Simulation summary

[DFT-HSE06] In₈ZnAg₃, (111) film, thickness: approx. 11 Å (remark: doubtful): mean density of states in a window of roughly ±0.2 eV centred on EF = 0.388 states/eV per atom
[DFT (LDA)] La₃PAs₂(001) surface in Immm, 6.4 Å thin film: mean density of states in a window of roughly ±0.2 eV centred on EF = 0.598 states/eV per atom